DFT results

## Ni5Be4Si2 (space group Immm)
r²SCAN results
shear modulus G: 99 GPa
Young's modulus (Y): 253 GPa